Calculated properties

DFT (PBEsol) predicts that cubic TiCu2Si (F-43m, no. 216) has a frequency of the lowest Γ-point optical mode (negative values denote imaginary frequencies) of 171.1 cm-1, an e-ph coupling constant of 0.676 and a conduction-electron mean free path at 300 K of 3.517 nm.

DFT (PBEsol) gives PdAlTe4 (C2/m) (-0.8% biaxial strain in the (001) plane) a frequency of the lowest Γ-point optical mode (negative values denote imaginary frequencies) of 61.21 cm-1.